| Compound | Symmetry | Functional | Result |
|---|---|---|---|
| CaBi2S4 | #166 | rev-vdW-DF2 | mean atomic volume 25.4 Å3/atom |
| BaTaRuAs2 | #119 | SevenNet-0 (machine-learned potential) | lowest q = 0 optical phonon frequency ν_opt (minus sign if imaginary) -53.26 cm⁻¹ |